formula; system; functional; remark; result
an O vacancy in amorphous InGaZnO4; 168-atom sample no. 4; HSE06 (relaxed in HSE06) + transition-state theory with r2SCAN prefactors; "a learned potential made the glass; not checked against measurements"; "log10 of the defect diffusivity in cm²/s, charge +2, 100 °C -21.3; log10 of the defect diffusivity in cm²/s, charge +2, 200 °C -17.0; log10 of the defect diffusivity in cm²/s, charge +2, 300 °C -14.2; log10 of the defect diffusivity in cm²/s, charge +2, 400 °C -12.3"
gas-phase protolysis Mo(N(CH3)2)4 + CH3OH → Mo(N(CH3)2)3(CH3O) + HN(CH3)2; -; ωB97M-V//ωB97X-D3(BJ); this method missed its lab check on transition metals' reaction enthalpies; "Δ_rH(298 K) -17.4 kJ mol⁻¹; Δ_rG(100 °C, 1 bar) -27.5 kJ mol⁻¹; Δ_rG(200 °C, 1 bar) -30.1 kJ mol⁻¹; Δ_rG(300 °C, 1 bar) -32.6 kJ mol⁻¹; Δ_rG(400 °C, 1 bar) -35.0 kJ mol⁻¹"
rutile TiO₂ supercell (8 formula units) with 1 Si substituting for Ti; (001) film at 0% biaxial strain, space group C2/m, the ideal rutile cell's axes a ≤ b; LDA; the same calculation in PBEsol on the r2SCAN+rVV10 structure missed its lab check; "clamped-ion permittivity ε_∞,a 6.79; high-frequency relative permittivity ε_∞ in the b direction 6.79; high-frequency dielectric constant along c 8.08"
gaseous RhCl(PF3)2; name: chlorobis(trifluorophosphine)rhodium; ωB97M-V without VV10//ωB97X-D3(BJ); -; net dipole moment 2.79 D
Ru(0001) surface with a monolayer of hydrogen adsorbed at fcc hollow sites; C atom (bonded to 3 H and C) of intact adsorbed BuNH2, coverage 0.99 per nm²; RPBE ΔSCF on r2SCAN+rVV10 geometries; "its lab check passed, but had no case like this; the hole is probably overscreened in this small cell"; binding energy of the C 1s photoemission line (zero at the Fermi level, calibrated using one measured line) 285.12 eV
a 6-atom Al cluster on monolayer WS2; lowest form found, unreacted with the surface; r2SCAN+rVV10; "this method missed its lab check; a larger cell may hold a lower, longer shape"; "E_b = [n E_adatom/slab − E_cluster/slab − (n − 1) E_slab]/n 1.22 eV; energy to remove one atom from the cluster as an isolated adatom 2.18 eV; energy per metal atom referenced to the bulk phase of the metal 1.42 eV; per-atom atomisation energy of the adsorbed cluster into gas-phase atoms, leaving the clean slab 2.32 eV; fragmentation energy into adsorbed clusters of 4 and 2 atoms 2.77 eV; fragmentation energy into adsorbed clusters of 3 and 3 atoms 3.26 eV"
gaseous SeOCl⁻; triplet, anion of: chlorooxoselenium; ωB97X-D3(BJ); a ground state's spin is unsure; "Se partial atomic charge (Hirshfeld) 0.12 e; O partial atomic charge (Hirshfeld) -0.37 e; Cl partial atomic charge (Hirshfeld) -0.75 e; Hirshfeld spin population on the Se atom 1.28; Hirshfeld spin population on the O atom 0.67; Hirshfeld spin population on the Cl atom 0.05"
an isolated pair of neutral N and K atoms; lowest electronic state found, head-on collision, by centre-of-mass energy; scalar-relativistic LDA; not checked against measurements; "classical turning point at 1 eV 1.585 Å; classical turning point at 3 eV 1.374 Å; classical turning point at 10 eV 1.142 Å; classical turning point at 30 eV 0.945 Å; classical turning point at 100 eV 0.736 Å; classical turning point at 300 eV 0.539 Å"
As on Ga's site with added H near the interface of Al2O3 on As-terminated In0.5Ga0.5As(001); 8.3 Å into the In0.5Ga0.5As from interface 1, the upper As-terminated (001) face of In0.5Ga0.5As against Al2O3; HSE06; one site in one model; "net magnetic moment (spin only) in charge state 0 1 Bohr magnetons; largest local magnetic moment by Hirshfeld analysis, on As, charge state 0 0.18 Bohr magnetons"
wz-Zn₀.₆₇Mg₀.₃₃O with Al and compensating vacancies on 12.5% and 6.25% of the cation lattice sites, respectively; stress-free, one quasi-random Zn23Mg16Al6O48 cell, single domain; r²SCAN; the same calculation in r2SCAN+rVV10 missed its lab check; "piezoelectric strain constant d33 18.4 pm/V; piezoelectric strain constant d31 -7.6 pm/V; piezoelectric strain constant d15 -9.4 pm/V; d33,f piezo coefficient of a clamped thin film (c-axis direction) 9.82 pm/V"
dissociation of gas-phase GaH(OH₂) on electron capture into neutral H and a loose fragment complex of overall formula Ga(OH₂)⁻; -; PBE0-D3(BJ)//ωB97X-D3(BJ); not checked against measurements; E_th (thermochemical, 0 K) 2.21 eV
In-Ga-Zn oxide (amorphous, 2:2:1 metal atomic ratio); "O atom (bonded to 2 In and 1 Ga; 3.04 Å from the defect) at interstitial H (charge -1; as H on metal; nearest metals In at 2.0 Å, Ga at 2.1 Å, In at 2.2 Å, Ga at 2.6 Å and Ga at 3.0 Å)"; LAK on r2SCAN geometries; "such values missed their lab check; a learned potential made the glass; usually not the lowest form at this charge"; ¹⁷O quadrupole coupling constant (C_Q) 5.06 MHz
F-43m 3C-SiC with Bi impurities filling 3.12% of the Si sites (N_Bi = 1.5×10²¹ cm⁻³); periodic array of neutral dopants, at the undoped r2SCAN lattice; r²SCAN; the same calculation in HSE06 missed its lab check; optical effective mass change with SOC relative to the value without SOC (undoped host, rigid bands, equal electron count) 0.0 %
zincblende AlP; Zn_Al; r2SCAN with HSE06 band edges + a polaron self-interaction correction; "may be too deep; this method missed its lab check"; "(0/-1) acceptor level above the valence band 0.50 eV; (0/-1) acceptor level below the conduction band 1.78 eV"
detachment of the N,N'-dimethylacetamidinate ligand from Al(Me-amd)I* to form AlI* + Me-amd* on RhAl(110) with a mixed Al–Rh top layer; Me-amd: N,N'-dimethylacetamidinate; harmonic transition-state theory on RPBE//rev-vdW-DF2; DFT didn't follow the whole path; lg(k_rev/s⁻¹) at 300 °C, site-normalised, unit coverages 9.6
amorphous HfO₂ with 6.7×10¹⁴ OH/cm²; "reaction C4H12NOSi* + H* → C4H13NOSi at a full inhibitor layer of bis(dimethylamino)dimethylsilane (bound by SiMe2(NMe2)2 + H* → SiC4H12N* + C2H7N; 1.7 per nm²), 1.19 nm² cell"; transition-state theory on r2SCAN+rVV10; "this method missed its lab check on layers' densities and losses; one patch of a glass that a learned potential made"; "forward activation energy from the Arrhenius equation at 250 °C 0.94 eV; forward log10 A (A in s⁻¹, 250 °C) 11.3; log10(k_f/s⁻¹) at 250 °C 2.3; log10 of the rate constant of the reverse reaction in s⁻¹ at 250 °C 12.9; Arrhenius activation energy for desorption of the gaseous product at 250 °C 1.58 eV; log10 of the attempt frequency for desorption of the volatile product in s⁻¹ at 250 °C 20.2"
Si(001)-2×1 surface without adsorbates; band of the scissor of AsH2 bonded to Ge (one mode per cell) at the reacting site after the step AsH3(g) → AsH2* + H* (at neighbouring atoms of two dimers in one row (bare Ge and bare Ge)), 2.4 nm² cell; rev-vdW-DF2; the product may have lower forms; ω_harm 942 cm^-1
silanol-terminated SiO₂ (α-cristobalite, (101) face) with 4.9 single ≡Si–OH sites per nm²; "surface O atom (bonded to Si; accepting an H bond from N, accepting 2 H bonds from O; 0.1 Å below the adsorbate-free surface's top heavy atom) beside reacted Ta(NtBu)(NMe2)3 (turned into C10H29N4Ta (with H2 from the slab, on O)), coverage 0.61 per nm²"; r2SCAN ΔSCF on r2SCAN+rVV10 geometries; "its lab check passed, but had no case like this; other products may be lower"; "binding energy E_b of the oxygen 1s level with respect to the vacuum level of the surface without adsorbates (calibrated to one measured line) 535.30 eV; XPS chemical shift of O 1s from the substrate component -2.67 eV; initial-state contribution to the substrate-referenced oxygen 1s binding-energy shift -1.98 eV; final-state contribution to the O 1s core-level shift relative to the substrate peak -0.69 eV"
bare m-ZrO₂(-111); "reaction HfCl3* → HfCl2* + Cl* (further dissociation; following HfCl4 → HfCl3* + Cl*; the grafted Hf is bonded to two O of the surface), 1.33 nm² cell"; r2SCAN+rVV10; -; "net charge of the reacting O atom from Bader analysis of the transition state -1.36 e; net charge of the reacting Zr atom from Bader analysis of the transition state 2.62 e; net charge of the reacting Hf atom from Bader analysis of the transition state 2.50 e; net charge of the reacting Cl atom from Bader analysis of the transition state -0.73 e"
the reaction acac* + CH3OH* → Hacac* + CH3O* on Mo(110); Hacac: acetylacetone (enol), acac: acetylacetonate; harmonic transition-state theory on rev-vdW-DF2; "this method missed its lab check on barriers; a lower minimum lies just before the saddle"; "log10 of the forward reaction rate per site in s⁻¹ at unit coverages and 200 °C 10.7; log10 of the forward reaction rate per site in s⁻¹ at unit coverages and 300 °C 10.8; log10 of the forward reaction rate per site in s⁻¹ at unit coverages and 400 °C 10.8"
H-covered (000-1) surface of the 4H polytype of SiC, with bilayer steps; reaction SiH3(g) + H* → SiH4(g) (abstraction by a radical) at a surface Si atom at a step's edge, 2.62 nm² cell; HSE06-D3(BJ)//r2SCAN+rVV10; not checked against measurements; "precursor-state adsorption energy before reaction (negative = bound) -0.35 eV; net reaction energy including product desorption, from separated reactants to separated products -0.06 eV; reaction energy from separated reactants to adsorbed products, before desorption -0.36 eV; desorption energy of the gaseous product 0.30 eV"
amorphous gallium-zinc oxide (1:5 Ga:Zn); "O atom (bonded to 1 Ga and 3 Zn; 2.85 Å from the defect) at interstitial H (charge +1; as a hydroxyl; nearest metals Zn at 2.4 Å, Zn at 2.4 Å, Zn at 2.6 Å, Zn at 2.8 Å and Zn at 2.8 Å)"; HSE06 on r2SCAN geometries; "such values missed their lab check; a learned potential made the glass; includes a lasting rearrangement of the glass"; ¹⁷O quadrupole coupling constant (C_Q) -2.46 MHz
amorphous Al₂O₃ with 7.2×10¹⁴ OH/cm²; reaction RuCpEt(CO)2 → Ru(C5H5)Et(CO)* + CO (RuCpEt(CO)2 = dicarbonyl(cyclopentadienyl)(ethyl)ruthenium), 1.11 nm² cell; HSE06-D3(BJ)//r2SCAN+rVV10; "not checked against measurements; one patch of a glass that a learned potential made; the slab has a lower form"; "reaction energy to the adsorbed products, relative to the separated reactants 0.39 eV; net reaction energy with reactants and products at infinite separation 0.72 eV; ΔE_r for non-interacting reactants going to non-interacting products, with the surface annealed 0.60 eV; desorption energy of the gaseous by-product 0.33 eV"
O interstitial in amorphous In-Ga-O (In:Ga = 2:1); at a site where it rests at charge 0 as a peroxide ion, with O bonded to In at 2.14 Å, In at 2.15 Å, and O bonded to In at 2.27 Å, In at 2.28 Å, In at 2.63 Å; HISS; "a learned potential made the glass; not checked against measurements, and a related check on crystals missed; a single hole may be bound too weakly; one site in one model; includes a lasting rearrangement of the glass; a lower form of another sort isn't counted"; effective electron correlation energy (U) -1.83 eV